Calculations on orthorhombic OsO₂Cl₂ [Fmmm, no. 69] with r2SCAN+D3(BJ) yield a unit-cell edge length a of 5.238 Å, a unit-cell edge length b of 5.240 Å, a length of lattice vector c of 13.85 Å, a mass density of 5.123 g/cm3, a mean nearest-neighbor separation of 2.042 Å and an average distance from Cl to the nearest atom of 2.326 Å.

With DFT (r2SCAN), we obtain for a substitutional Hf impurity at the Zr site in rhombohedral Zr₂ZnN [R3̄m, no. 166] (1 out of 14) a unit-cell edge length a of 3.274 Å, a length of lattice vector c of 20.71 Å, a doped-site bond distance d_avg, averaged over the 3 nearest neighbours of 2.197 Å and a relative change in volume per atom of -0.364 %.

With DFT (r2SCAN), we obtain for Ge substituting for P in LaCrP2O8 [P-3] (1 in 6) a unit-cell edge length a of 4.900 Å, a length of lattice vector c of 6.907 Å, a doped-site bond distance d_avg, averaged over the 4 nearest neighbours of 1.738 Å and a relative change in volume per atom of 0.587 %.

With DFT (r2SCAN), we obtain for a substitutional Zn impurity at the Si site in CsCl-type CoSi [Pm3̄m, no. 221] (1 out of 16) a unit-cell edge length a of 2.761 Å, a doped-site bond distance d_avg, averaged over the 8 nearest neighbours of 2.460 Å and a relative change in volume per atom of -0.136 %.